First-principles data

r2SCAN meta-GGA run on Ti10Ge5N18 (space group Cm) finished: formation energy = -1.2 eV atom⁻¹
r2SCAN meta-GGA run on trigonal Cs2Li3Lu9O16 (space group #164) finished: formation energy = -3.3 eV atom⁻¹